Simulation summary

the gas-phase reaction Sb(OiPr)3 → SbH(OiPr)2 + Me2CO by ωB97M-V//PBE0-D3(BJ) (remark: not checked against measurements) → ΔH‡ (298 K), one step 173.1 kJ/mol, single-step barrier height in Gibbs free energy at 298 K and 1 bar 175 kJ/mol, single-step barrier height in Gibbs free energy at 500 K and 1 bar 175 kJ/mol, single-step barrier height in Gibbs free energy at 700 K and 1 bar 175 kJ/mol
TiN(111) + 1 ML O (next-layer N sites) + 1/3 ML H (on O), HfCl4 adsorbed, A = 0.93 nm² per cell by r²SCAN+rVV10 (remark: includes a surface proton's move) → shift in the slab cell's dipole moment caused by adsorption (positive end towards vacuum counted as positive) -1.03 e Å, work function change upon adsorption 2.00 eV, ZPVE contribution to the adsorption energy -0.01 eV, entropy change on adsorption (harmonic approximation, 250 °C, 1 bar) -195 J/(mol K)
amorphous indium gallium oxide (In:Ga = 1:5 in atomic ratio) with interstitial fluorine, site of a twofold-coordinated fluoride anion at charge -1, F–Ga distances of 1.98 and 2.04 Å, Fermi energy at the conduction band edge, with respect to ½F₂ by DD-PBE0 (remark: a learned potential made the glass; not checked against measurements; one site in one model) → E_form, charge state -1 -3.71 eV
perovskite SrZrO₃ with 2 Sr replaced by Ca in a supercell of 8 formula units, unstressed P21/m structure, one quasi-random configuration, a ≤ b ≤ c in pseudocubic notation by r²SCAN+rVV10 (remark: this method missed its lab check) → a-axis soft-mode frequency 111 cm-1, frequency of the b-polarised soft phonon 104 cm-1, soft TO mode frequency for E ∥ c 213 cm-1, fraction of the a-axis ionic permittivity due to the soft mode 0.33, ratio of the soft-mode dielectric strength to the ionic permittivity along b 0.11, soft-mode fraction of the ionic dielectric tensor component ε_ion,cc 0.30
aqueous conversion of [In(C6H6O7)(H2O)4]⁺ (pentagonal bipyramidal, singlet, ligand bound by 1 alcohol OH and 2 carboxyl O, protonated at carboxyl O and coordinated alcohol O) to [In(C6H6O7)(H2O)3]⁺ (octahedral, singlet, ligand bound by 1 alcohol OH and 2 carboxyl O, protonated at carboxyl O and coordinated alcohol O), balanced by liquid water; ligand, in any protonation state: citrate by LC-ωPBE-D3(BJ)/SMD//B3LYP-D4 with no outer waters (remark: not checked against measurements) → standard Gibbs energy change (ΔG°, 25 °C) -16.8 kJ/mol
amorphous InGaZnO₄ cooled from the melt at 270 K/ps, O atom (bonded to 1 In, 1 Ga and 1 Zn; 3.43 Å from the defect) at an O vacancy holding one H (charge -1; as H on metal; the missing O was bonded to 1 In, 1 Ga and 2 Zn; nearest metals Ga at 1.9 Å, Zn at 2.1 Å, In at 2.3 Å, Ga at 2.4 Å and Zn at 2.5 Å) by DFT (r2SCAN) (remark: such values missed their lab check; a learned potential made the glass; metals trap two of the electrons, and in HSE06 such forms are almost never as stable as charge +1) → C_Q(¹⁷O) 5.22 MHz, asymmetry parameter of the nuclear quadrupole interaction 0.41
aqueous reaction HF + H9FN6Si4 (SMILES F[Si]12N[SiH]3N[SiH](N[SiH](N3)N1)N2) → H10F2N6Si4 (SMILES N[SiH]1N[SiH]2N[SiH](N1)N[Si](F)(F)N2), in pure water, 1 M undissociated molecules, continuum solvation only by ωB97M-V/SMD//B3LYP-D4 (remark: checked against only a few measurements; the continuum hydrates HF too weakly) → reaction Gibbs energy ΔrG at 25 °C -132.8 kJ/mol, ΔE_rxn (electronic) -160.9 kJ/mol
SiHOH adsorbed on Ru/Si-terminated CsCl-type RuSi(110) by RPBE//rev-vdW-DF2 (remark: the same calculation in rev-vdW-DF2 missed its lab check) → formation energy w.r.t. H₂O(g) + SiH₄(g) + H₂(g) -1.06 eV